Within r2SCAN+SOC, Ta2NbRu2Cu in #99 (remark: doubtful: it includes the strain energy of another functional's geometry) is found to have an E_form of -0.18 eV per atom.
Within LDA, the neutral Ga_i defect in Ga3Al4P2As5 in #160 (56-atom supercell, referenced to the pure elements) (remark: doubtful: it includes the strain energy of another functional's geometry) is found to have a ΔE_f of 2.50 eV.
CsRbBi2O5 in P1 was studied in PBEsol (remark: doubtful: the cell and its end members may not have kept one structure), where its enthalpy of mixing ΔH_mix from the P1 end members Cs2Bi2O5 and Rb2Bi2O5 equals 6.572 meV per atom.
the CsNaHgTe2 (1 0 0) surface in #119 (7.1 Å thick film) was studied in HSE06, where its surface formation energy equals 0.28 J m⁻².